{"compound": "AlH3Cl adsorbed on the Al/Sc-terminated Al3Sc(111) surface", "method": "rev-vdW-DF2", "remark": "some starts fell apart, so it may be short-lived", "shortest Al–Sc bond length between adsorbate and surface [Å]": 2.94, "shortest H–Sc bond length between adsorbate and surface [Å]": 2.04, "shortest H–Al bond length between adsorbate and surface [Å]": 1.97, "Al–Cl bond distance in the adsorbate [Å]": 2.14, "length of the longest Al-H bond within the adsorbed species [Å]": 1.82}